Mo₂SSe₃, 2D form, biaxial in-plane strain ε = +0.8% by Stillinger-Weber (force field) -> energy difference ΔE with respect to the unstrained lattice 1.591 meV per atom, mean in-plane 2D stress (positive = tensile) 1.012 N/m
FeMoAs₂ (space group Pmn2₁, no. 31), (100)-plane biaxial strain: -1.5% by PET-OMat-S (machine-learned potential) -> energy difference ΔE with respect to the unstrained lattice 4.573 meV per atom, average in-plane stress (tensile positive) -3.175 GPa
hexagonal WSi₂, (0001)-plane biaxial strain: +2.4% by WC -> energy difference ΔE with respect to the unstrained lattice 19.31 meV per atom, average in-plane stress (tensile positive) 9.062 GPa
Fe₂PtNi₉ (space group P4/mmm, no. 123), (100) biaxial strain, ε_∥ = +4.5%, ε_⊥ = 0 by MACE-MPA-0 (machine-learned potential) -> energy difference ΔE with respect to the unstrained lattice 58.39 meV per atom, average in-plane stress (tensile positive) 15.97 GPa
Bi₄AsTe₄I (space group C2/m, no. 12), (100)-plane biaxial strain: +1% by PET-OMat-S+D3(BJ) (machine-learned potential) -> energy difference ΔE with respect to the unstrained lattice 0.898 meV per atom, average in-plane stress (tensile positive) 0.444 GPa
η-Hf₃N₂, +2% [0001] uniaxial strain, lateral dimensions fixed by MACE-MPA-0 (machine-learned potential) -> energy difference ΔE with respect to the unstrained lattice 5.892 meV per atom, uniaxial stress (+ tensile, − compressive) 6.613 GPa
cubic Rb₃Bi, +1.5% [111] uniaxial strain, lateral dimensions fixed by DFT (LDA) -> energy difference ΔE with respect to the unstrained lattice 0.980 meV per atom, uniaxial stress (+ tensile, − compressive) 0.455 GPa
AlB2-type YB₂, -0.75% uniaxial deformation along [11̄00] by PET-OMAD-S (machine-learned potential) -> energy difference ΔE with respect to the unstrained lattice 0.697 meV per atom, uniaxial stress (+ tensile, − compressive) -2.448 GPa
Bi₂Sb₂Se₃Te₃ (space group R3m, no. 160), +2% [112̄0] uniaxial strain, lateral dimensions fixed by PBE+D3(BJ) -> energy difference ΔE with respect to the unstrained lattice 2.992 meV per atom, uniaxial stress (+ tensile, − compressive) 1.598 GPa
LaPb₂TaO₆ (space group C2/m, no. 12), (001) biaxial strain, ε_∥ = +3%, ε_⊥ = 0 by MACE-MPA-0 (machine-learned potential) -> energy difference ΔE with respect to the unstrained lattice 21.57 meV per atom, average in-plane stress (tensile positive) 6.782 GPa
GeSi5N8 (space group I-4), +1% biaxial strain in the (110) plane by SevenNet-l3i5+D3(BJ) (machine-learned potential) -> energy difference ΔE with respect to the unstrained lattice 3.177 meV per atom, average in-plane stress (tensile positive) 5.083 GPa
YGa2 (space group P6/mmm), -3% uniaxial strain along [0001] by DFT-r2SCAN (remark: doubtful: two programs disagree under PBEsol) -> energy difference ΔE with respect to the unstrained lattice 7.713 meV per atom, uniaxial stress (+ tensile, − compressive) -3.642 GPa